First-principles data

When BaCd2N2 in P-3m1 is calculated with r2SCAN, the a is 3.884 Å, the unit cell dimension c is 6.847 Å, the density ρ is 7.241 g/cm³, the average distance from each atom to its closest neighbor is 2.457 Å and the average nearest-neighbor distance around Ba (CN = 6) is 2.877 Å.

Experiment gives unstrained Cu2SnS3 (cubic, F-43m) a density of 4.69 g/cm³ (X-ray density from lattice parameters). When Cu2SnS3 in Imm2 (+1% biaxial strain in the (001) plane) is calculated with r2SCAN, the a is 3.916 Å, the b lattice parameter is 11.61 Å, the unit cell dimension c is 5.314 Å, the density ρ is 4.704 g/cm³, the average distance from each atom to its closest neighbor is 2.323 Å and the shortest S nearest-neighbour distance is 2.295 Å.

We ran r2SCAN on Ir7In in Fm-3m and found that its a is 7.784 Å, its density ρ is 20.57 g/cm³ and its average distance from each atom to its closest neighbor is 2.752 Å.

When MgZn2P2 in P-3m1 is calculated with r2SCAN, the a is 3.920 Å, the unit cell dimension c is 6.488 Å, the density ρ is 4.174 g/cm³ and the average distance from each atom to its closest neighbor is 2.473 Å.